Formula & Symmetry & Case & Theory & Remark & Result & measured \\
\hline
K3In2Br5 & I4/mmm & - & PBEsol & - & lowest optical phonon frequency at Γ (imaginary shown as negative) 14.71 cm-1; ⟨ε$_{∞}$⟩ 4.230; orientationally averaged refractive index in the long-wavelength limit 2.057 & - \\
Si3Ge2Sn & P3m1 & - & PET-OMat-S (machine-learned potential) & - & incompressibility 64 GPa & - \\
CdMg3SSeTe2 & Cm, #8 & at 4 gigapascals & r2SCAN & - & static k value 7.3 & - \\
Ag$_{2}$PbSiTe$_{4}$ & I$\bar{4}$2m & keeping the Ag$_{2}$CdSiTe$_{4}$ lattice & DD-RSH-CAM & - & computed lowest direct band-gap energy E$_{dir}$ 1.328 eV & - \\
Cu2CdSiS2Te2 & C2 & +2% uniaxial strain along [001], other dimensions held & HSE06 & without LO-TO splitting & highest-frequency Γ mode without LO–TO splitting 474 cm-1 & - \\
Mg$_{4}$CuGa intermetallic & I422 & biaxially strained by +3% in the (100) plane & MS-B86bl & - & mean density of states in a window of roughly ±0.2 eV centred on E$_{F}$ 0.353 states/eV per atom; strain-induced change in total energy 3.728 meV per atom; average of the two in-plane principal stresses (tension taken as positive) 1.241 GPa & - \\
BaPtAs2 & P2/m & - & BEEF-vdW & - & formation enthalpy -0.84 eV per atom & - \\
SnZrSe$_{3}$Te & P3m1 & - & HSE06 & - & mean density of states in a window of roughly ±0.2 eV centred on E$_{F}$ 0.065 states/eV per atom & - \\
AgBaOH & P4/nmm & - & r2SCAN & - & mass density 6.767 g/cm^3; average nearest-neighbor distance ⟨d$_{NN}$⟩ 2.270 Å; unit-cell parameter a 3.918 Å; lattice parameter c 8.382 Å; average Ag-site bond length (5 nearest neighbors) 2.111 Å & - \\
magnesium lanthanum tantalum oxide (Mg$_{2}$LaTaO$_{6}$) & R$\bar{3}$ & - & PBEsol & doubtful & CBM effective mass 1.05 m_0 & - \\
potassium barium antimonide (KBaSb) & F$\bar{4}$3m & - & r2SCAN & - & computed E$_{g}$ 1.59 eV & - \\
B3 quicklime & - & - & WC & - & computed E$_{g}$ 3.22 eV & CaO (Fm-3m): band gap = 6.9 eV (direct, from optical data) \\
CaLaPt$_{4}$ intermetallic & F$\bar{4}$3m & - & HSE06 & - & computed E$_{g}$ 0.00 eV & - \\
TiNbMoCo & F-43m & - & SevenNet-l3i5 (machine-learned potential) & without LO-TO splitting & highest-frequency Γ mode without LO–TO splitting 205 cm-1 & - \\
strontium silver telluride (SrAg$_{2}$Te$_{2}$) & P$\bar{3}$m1 & - & LDA & - & CBM effective mass 0.08 m_0 & - \\
potassium bismuth fluoride (K$_{3}$BiF$_{6}$) & R3 & - & LDA & - & computed E$_{g}$ 4.74 eV & - \\